DFT-PBEsol gives a two-dimensional crystal of Zr2Pt2S4Te3Se a work function of 4.6 eV.
DFT-PBE gives a two-dimensional crystal of HfSnSSe3 (remark: doubtful) a work function of 5.9 eV.
DFT-PBE gives a two-dimensional crystal of TiSnSe4 (+0.8% biaxial strain in its plane) a work function of 5.8 eV.
DFT (LDA) predicts that a two-dimensional crystal of MoReSe4 (on the lattice of MoReS4) has a work function of 4.4 eV.